{"compound": "Hg2Zn6S6TeSe", "space_group": "Imm2", "method": "r²SCAN", "average electron effective mass [m_0]": 0.13}
{"compound": "ZnSrOTe", "space_group": "Cmc2_1", "method": "r²SCAN", "average electron effective mass [m_0]": 0.22}
{"compound": "ZnCd2In3P3Se3", "space_group": "Cm", "method": "GGA-PBEsol", "average electron effective mass [m_0]": 0.05}
{"compound": "Ga4In2Te3SSe2", "space_group": "Cm", "method": "r²SCAN+D3(BJ)", "average electron effective mass [m_0]": 0.29}
{"compound": "Hg4MgCa3As4", "space_group": "P1", "method": "r²SCAN", "remark": "doubtful: the gap is so narrow that the bands may be inverted", "average electron effective mass [m_0]": 0.14}
{"compound": "AlGaMgSe2S2", "space_group": "C2", "method": "DFT-LDA", "average electron effective mass [m_0]": 0.24}
{"compound": "Ba3Na3AsSb2", "space_group": "P-62m", "method": "r²SCAN", "average electron effective mass [m_0]": 0.27}
{"compound": "Cs2PtCl2Br2", "space_group": "Pmm2", "method": "r²SCAN", "remark": "doubtful", "average electron effective mass [m_0]": 1.05}
{"compound": "CoFeLa2O6", "space_group": "R-3", "method": "r²SCAN", "remark": "doubtful", "average electron effective mass [m_0]": 1.03}
{"compound": "ordered MgSe0.5Te0.5", "space_group": "P4/mmm", "method": "DFT-LDA", "average electron effective mass [m_0]": 0.23}
{"compound": "Mg3BeC4N8", "space_group": "I222", "method": "r²SCAN", "average electron effective mass [m_0]": 0.63}
{"compound": "Al2In3NP4", "space_group": "Cm", "method": "r²SCAN-L", "average electron effective mass [m_0]": 0.12}
{"compound": "AgCsS3", "space_group": "C2/c", "method": "TASK", "average electron effective mass [m_0]": 0.85}
{"compound": "Ta2YLaO8", "space_group": "C2", "method": "GGA-PBEsol", "average electron effective mass [m_0]": 1.33}
{"compound": "LiKTe", "space_group": "P4/nmm", "method": "HSE", "average electron effective mass [m_0]": 0.25}
{"compound": "ordered WS1.5Te0.5", "space_group": "Cm", "method": "r²SCAN+D3(BJ)", "average electron effective mass [m_0]": 0.50}
{"compound": "SnCd2GeP3As", "space_group": "P1", "method": "r²SCAN+rVV10", "average electron effective mass [m_0]": 0.06}
{"compound": "lanarkite (Pb2SO5)", "method": "r²SCAN+rVV10", "average electron effective mass [m_0]": 0.59}
{"compound": "Cs2SnBr3ClI2", "space_group": "Fmm2", "method": "r²SCAN", "average electron effective mass [m_0]": 0.38}
{"compound": "CuAg2FrTeS", "space_group": "Cm", "method": "r²SCAN", "average electron effective mass [m_0]": 0.48}
{"compound": "SnZrO3", "space_group": "R-3", "system": "sheet, 2 layers", "method": "rVV10", "average electron effective mass [m_0]": 1.12}
{"compound": "ZnNaKSe2", "space_group": "C2/c", "method": "HSE", "average electron effective mass [m_0]": 0.24}
{"compound": "scheelite LuNbO4", "space_group": "I41/a", "method": "MS1", "average electron effective mass [m_0]": 2.11}
{"compound": "ZnCdMg2O4", "space_group": "P3m1", "method": "HSE", "average electron effective mass [m_0]": 0.34}
{"compound": "ordered GaSe0.5S0.5", "system": "freestanding sheet", "method": "vdW-DF-cx", "average electron effective mass [m_0]": 0.20}
{"compound": "Sr2BaO3", "space_group": "Immm", "method": "r²SCAN-L", "remark": "doubtful", "average electron effective mass [m_0]": 0.52}
{"compound": "TlLiCl4", "space_group": "C2/m", "system": "freestanding sheet, 1 ML", "method": "HSE06+D3", "average electron effective mass [m_0]": 0.60}
{"compound": "Pb3Se2S", "space_group": "Cmcm", "method": "HSE", "remark": "doubtful: the gap is so narrow that the bands may be inverted", "average electron effective mass [m_0]": 0.06}
{"compound": "V2AuCuAg4Te8", "space_group": "I-4m2", "method": "GGA-PBEsol", "remark": "doubtful", "average electron effective mass [m_0]": 2.76}
{"compound": "wurtzite-stannite ZnAg2GeS4", "method": "vdW-DF2", "average electron effective mass [m_0]": 0.15}
{"compound": "ZrS2", "space_group": "R-3m", "system": "freestanding sheet, number of layers: 3", "method": "MS2", "average electron effective mass [m_0]": 0.52}
{"compound": "ScSbS3", "space_group": "P2_1/m", "system": "freestanding sheet, number of layers: 2", "method": "r²SCAN+D3(BJ)", "average electron effective mass [m_0]": 0.56}